{"compound": "Al4GaNAs4", "space_group": "I-4", "method": "DFT-PBEsol", "elastic constant C13 [GPa]": 68.10, "elastic constant C33 [GPa]": 127.6, "elastic constant C44 [GPa]": 62.93, "Hill-averaged Poisson ratio": 0.273, "Vickers hardness (empirical model) [GPa]": 7.086, "polycrystalline longitudinal sound velocity [km/s]": 5.994}
{"compound": "YIrH6", "space_group": "R-3m", "method": "vdW-DF2", "elastic constant C13 [GPa]": 41.09, "elastic constant C33 [GPa]": 138.4, "elastic constant C44 [GPa]": 22.54, "Hill-averaged Poisson ratio": 0.292, "polycrystalline longitudinal sound velocity [km/s]": 4.340, "polycrystalline transverse sound velocity [km/s]": 2.352}
{"compound": "Cu2AuIn", "space_group": "P4/mmm", "method": "DFT-PBEsol", "elastic constant C13 [GPa]": 130.3, "elastic constant C33 [GPa]": 147.8, "elastic constant C44 [GPa]": 65.87, "ħω_p (directional average) [eV]": 8.444, "ab-plane unscreened plasma frequency [eV]": 8.544, "unscreened plasma frequency along c [eV]": 8.242}
{"compound": "Na2KAt3", "space_group": "P-3m1", "method": "DFT-PBEsol", "elastic constant C13 [GPa]": 11.20, "elastic constant C33 [GPa]": 21.21, "elastic constant C44 [GPa]": 10.15, "Hill-averaged Poisson ratio": 0.290, "polycrystalline longitudinal sound velocity [km/s]": 2.143, "polycrystalline transverse sound velocity [km/s]": 1.165}
{"compound": "TaTi2Ru", "space_group": "P4/mmm", "method": "DFT-PBEsol", "elastic constant C13 [GPa]": 134.1, "elastic constant C33 [GPa]": 246.2, "elastic constant C44 [GPa]": 89.32, "ħω_p (directional average) [eV]": 5.385, "ab-plane unscreened plasma frequency [eV]": 5.988, "unscreened plasma frequency along c [eV]": 3.909}
{"compound": "InGa5AlP7", "space_group": "R3m", "method": "DFT-PBEsol", "elastic constant C13 [GPa]": 41.12, "elastic constant C33 [GPa]": 167.4, "elastic constant C44 [GPa]": 41.74, "Hill-averaged Poisson ratio": 0.256, "Vickers hardness (empirical model) [GPa]": 7.186, "polycrystalline longitudinal sound velocity [km/s]": 6.010}
{"compound": "Mg3Sc2O6", "space_group": "R3m", "method": "DFT-PBEsol", "elastic constant C13 [GPa]": 79.85, "elastic constant C33 [GPa]": 210.7, "elastic constant C44 [GPa]": 55.76, "Hill-averaged Poisson ratio": 0.321, "polycrystalline longitudinal sound velocity [km/s]": 8.162, "polycrystalline transverse sound velocity [km/s]": 4.190}
{"compound": "Be2SrAs2", "space_group": "P-3m1", "method": "DFT-PBEsol", "elastic constant C13 [GPa]": 34.44, "elastic constant C33 [GPa]": 150.2, "elastic constant C44 [GPa]": 29.04, "Hill-averaged Poisson ratio": 0.255, "polycrystalline longitudinal sound velocity [km/s]": 5.263, "polycrystalline transverse sound velocity [km/s]": 3.019}
{"compound": "TiZn2Si", "space_group": "P4/mmm", "method": "DFT (LDA)", "elastic constant C13 [GPa]": 85.76, "elastic constant C33 [GPa]": 233.0, "elastic constant C44 [GPa]": 92.35, "Hill-averaged Poisson ratio": 0.246, "polycrystalline longitudinal sound velocity [km/s]": 6.310, "polycrystalline transverse sound velocity [km/s]": 3.664}
{"compound": "Zr2PdN", "space_group": "R3m", "method": "DFT-PBEsol", "elastic constant C13 [GPa]": 123.8, "elastic constant C33 [GPa]": 311.2, "elastic constant C44 [GPa]": 55.94, "ħω_p (directional average) [eV]": 3.366, "ab-plane unscreened plasma frequency [eV]": 3.929, "unscreened plasma frequency along c [eV]": 1.762}
{"compound": "NaTaO2", "space_group": "P63/mmc", "method": "DFT-PBEsol", "elastic constant C13 [GPa]": 57.38, "elastic constant C33 [GPa]": 258.9, "elastic constant C44 [GPa]": 79.80, "Hill-averaged Poisson ratio": 0.220, "polycrystalline longitudinal sound velocity [km/s]": 5.898, "polycrystalline transverse sound velocity [km/s]": 3.533}
{"compound": "Ba3PbTa2O9", "space_group": "P-3m1", "method": "DFT-PBEsol", "elastic constant C13 [GPa]": 71.68, "elastic constant C33 [GPa]": 125.9, "elastic constant C44 [GPa]": 41.15, "Hill-averaged Poisson ratio": 0.301, "polycrystalline longitudinal sound velocity [km/s]": 4.570, "polycrystalline transverse sound velocity [km/s]": 2.438}
{"compound": "CaYPd2", "space_group": "P4/mmm", "method": "DFT-PBEsol", "elastic constant C13 [GPa]": 47.28, "elastic constant C33 [GPa]": 109.7, "elastic constant C44 [GPa]": 28.51, "Hill-averaged Poisson ratio": 0.309, "polycrystalline longitudinal sound velocity [km/s]": 4.068, "polycrystalline transverse sound velocity [km/s]": 2.137}
{"compound": "MgCu2In", "space_group": "P4/mmm", "method": "DFT-HSE06", "elastic constant C13 [GPa]": 69.51, "elastic constant C33 [GPa]": 97.57, "elastic constant C44 [GPa]": 52.84, "Hill-averaged Poisson ratio": 0.315, "polycrystalline longitudinal sound velocity [km/s]": 4.253, "polycrystalline transverse sound velocity [km/s]": 2.211}
{"compound": "AlAgCu2", "space_group": "P4mm", "method": "DFT-PBEsol", "elastic constant C13 [GPa]": 128.8, "elastic constant C33 [GPa]": 138.3, "elastic constant C44 [GPa]": 82.28, "ħω_p (directional average) [eV]": 8.156, "ab-plane unscreened plasma frequency [eV]": 8.189, "unscreened plasma frequency along c [eV]": 8.091}
{"compound": "ZrVS3Se", "space_group": "P3m1", "method": "rVV10", "elastic constant C13 [GPa]": 12.51, "elastic constant C33 [GPa]": 46.23, "elastic constant C44 [GPa]": 11.73, "largest local magnetic moment (spin contribution) [μB]": 1.140, "Hill-averaged Poisson ratio": 0.256}
{"compound": "AgSnP", "space_group": "R3m", "method": "DFT-PBEsol", "elastic constant C13 [GPa]": 28.00, "elastic constant C33 [GPa]": 210.6, "elastic constant C44 [GPa]": 4.60, "Hill-averaged Poisson ratio": 0.345}
{"compound": "MgY2Zn", "space_group": "P4/mmm", "method": "vdW-DF2", "elastic constant C13 [GPa]": 39.99, "elastic constant C33 [GPa]": 52.61, "elastic constant C44 [GPa]": 36.32, "Hill-averaged Poisson ratio": 0.299, "polycrystalline longitudinal sound velocity [km/s]": 4.182, "polycrystalline transverse sound velocity [km/s]": 2.237}
{"compound": "Mn2Hg2SeTe3", "space_group": "P3m1", "method": "DFT-PBEsol", "remark": "not the ground state", "elastic constant C13 [GPa]": 32.63, "elastic constant C33 [GPa]": 66.23, "elastic constant C44 [GPa]": 9.84, "largest local magnetic moment (spin contribution) [μB]": 4.390, "Hill-averaged Poisson ratio": 0.380, "polycrystalline longitudinal sound velocity [km/s]": 2.992}
{"compound": "WRu2Si", "space_group": "P4/mmm", "method": "DFT (LDA)", "elastic constant C13 [GPa]": 250.4, "elastic constant C33 [GPa]": 464.4, "elastic constant C44 [GPa]": 167.6, "Hill-averaged Poisson ratio": 0.293, "polycrystalline longitudinal sound velocity [km/s]": 6.401, "polycrystalline transverse sound velocity [km/s]": 3.466}
{"compound": "CaBi2S4", "space_group": "R-3m", "method": "rVV10", "elastic constant C13 [GPa]": 24.60, "elastic constant C33 [GPa]": 48.60, "elastic constant C44 [GPa]": 23.13, "Hill-averaged Poisson ratio": 0.253}
{"compound": "Cs3RbS2", "space_group": "P-4m2", "method": "DFT-PBEsol", "elastic constant C13 [GPa]": 9.92, "elastic constant C33 [GPa]": 28.59, "elastic constant C44 [GPa]": 5.10, "Hill-averaged Poisson ratio": 0.321, "polycrystalline longitudinal sound velocity [km/s]": 2.616, "polycrystalline transverse sound velocity [km/s]": 1.342}
{"compound": "YSbO3", "space_group": "R3m", "method": "DFT-PBEsol", "elastic constant C13 [GPa]": 42.67, "elastic constant C33 [GPa]": 66.65, "elastic constant C44 [GPa]": 18.59, "Hill-averaged Poisson ratio": 0.346, "polycrystalline longitudinal sound velocity [km/s]": 4.544, "polycrystalline transverse sound velocity [km/s]": 2.202}
{"compound": "Na2BaS2", "space_group": "P-3m1", "method": "DFT-PBEsol", "elastic constant C13 [GPa]": 25.31, "elastic constant C33 [GPa]": 57.80, "elastic constant C44 [GPa]": 24.79, "Hill-averaged Poisson ratio": 0.257, "polycrystalline longitudinal sound velocity [km/s]": 4.600, "polycrystalline transverse sound velocity [km/s]": 2.630}
{"compound": "Cd4ZnS4Se", "space_group": "R3m", "method": "DFT-PBEsol", "elastic constant C13 [GPa]": 43.50, "elastic constant C33 [GPa]": 102.2, "elastic constant C44 [GPa]": 16.39, "Hill-averaged Poisson ratio": 0.360, "polycrystalline longitudinal sound velocity [km/s]": 4.203, "polycrystalline transverse sound velocity [km/s]": 1.967}
{"compound": "scandium monotelluride (ScTe)", "space_group": "P-6m2", "method": "DFT-PBEsol", "elastic constant C13 [GPa]": 48.18, "elastic constant C33 [GPa]": 166.6, "elastic constant C44 [GPa]": 63.90, "Hill-averaged Poisson ratio": 0.231, "polycrystalline longitudinal sound velocity [km/s]": 4.760, "polycrystalline transverse sound velocity [km/s]": 2.814}
{"compound": "KHBr2", "space_group": "R-3m", "method": "DFT-PBEsol", "elastic constant C13 [GPa]": 9.20, "elastic constant C33 [GPa]": 20.23, "elastic constant C44 [GPa]": 1.16, "Hill-averaged Poisson ratio": 0.427, "polycrystalline longitudinal sound velocity [km/s]": 2.292}
{"compound": "NiRh2", "space_group": "I4/mmm", "method": "DFT-HSE06", "elastic constant C13 [GPa]": 205.8, "elastic constant C33 [GPa]": 353.5, "elastic constant C44 [GPa]": 185.6, "Hill-averaged Poisson ratio": 0.273, "polycrystalline longitudinal sound velocity [km/s]": 6.207, "polycrystalline transverse sound velocity [km/s]": 3.467}
{"compound": "InBN2", "space_group": "P-4m2", "method": "DFT-PBEsol", "elastic constant C13 [GPa]": 155.2, "elastic constant C33 [GPa]": 429.4, "elastic constant C44 [GPa]": 119.3, "Hill-averaged Poisson ratio": 0.278, "polycrystalline longitudinal sound velocity [km/s]": 7.594, "polycrystalline transverse sound velocity [km/s]": 4.209}
{"compound": "SrIrNiZn", "space_group": "R3m", "method": "DFT-PBEsol", "elastic constant C13 [GPa]": 26.90, "elastic constant C33 [GPa]": 107.1, "elastic constant C44 [GPa]": 15.96, "ħω_p (directional average) [eV]": 3.530, "ab-plane unscreened plasma frequency [eV]": 3.983, "unscreened plasma frequency along c [eV]": 2.379}
{"compound": "CsTlY2Se4", "space_group": "P-6m2", "method": "DFT-PBEsol", "elastic constant C13 [GPa]": 26.57, "elastic constant C33 [GPa]": 78.06, "elastic constant C44 [GPa]": 24.59, "Hill-averaged Poisson ratio": 0.263, "polycrystalline longitudinal sound velocity [km/s]": 3.519, "polycrystalline transverse sound velocity [km/s]": 1.995}
{"compound": "Au10CoNi", "space_group": "I4/mmm", "method": "DFT-PBEsol", "remark": "not the ground state", "elastic constant C13 [GPa]": 167.5, "elastic constant C33 [GPa]": 193.3, "elastic constant C44 [GPa]": 47.66, "largest local magnetic moment (spin contribution) [μB]": 1.770, "Hill-averaged Poisson ratio": 0.416, "polycrystalline longitudinal sound velocity [km/s]": 3.488}